When NiIrZrLi (F-43m) is calculated with BLYP+SOC, the D(E) averaged from about 0.2 eV below to about 0.2 eV above EF is 0.305 states/eV per atom.
When Al₂CuLiS₄ (I-4) is calculated with MS0 (remark: doubtful), the hole effective mass (harmonic mean over directions) is 4.093 m0.
We ran MACE-MPA-0+D3(BJ) (machine-learned potential) on NbTaBa₂O₇ (Cm) and found that its bulk elastic modulus is 51 GPa.
We ran PET-OMat-S (machine-learned potential) on Hf2CrN (Immm) (on the lattice of Hf2TiN) (remark: without LO-TO splitting) and found that its highest phonon wavenumber at q = 0 (without LO–TO splitting) is 520 cm⁻¹.
When Cd₂SnK₂Te₄ (C2/m) is calculated with PBEsol (remark: doubtful), the hole effective mass (harmonic mean over directions) is 0.531 m0.
When Cd₄AuZr (P6/mmm) is calculated with LDA, the D(E) averaged from about 0.2 eV below to about 0.2 eV above EF is 0.502 states/eV per atom.
We ran HSE06 on GeSc2STe3 (R3m) and found that its calculated band gap is 0.0 eV.
We ran GAM on CdPbSe₂ (P4/nmm) and found that its calculated direct band gap is 0.971 eV.
We ran HSE06 on Ga₂InBP₄ (R3m) ((0001)-plane biaxial strain: +1%) and found that its volume is 20 Å³ per atom.
We ran LAK on In₂Al₂V₂Hf (Imm2) (remark: doubtful: it includes the strain energy of another functional's geometry) and found that its E_f is -0.1 eV/atom.
When TiAg2 (P6/mmm) is calculated with rMS-RPBEl, the D(E) averaged from about 0.2 eV below to about 0.2 eV above EF is 0.792 states/eV per atom and the mean Fermi velocity ⟨vF⟩ is 4.055 10⁵ m/s.
When FeRbF₆ (R-3m) is calculated with r2SCAN+rVV10 (remark: doubtful), the effective mass of electrons is 5.60 m0.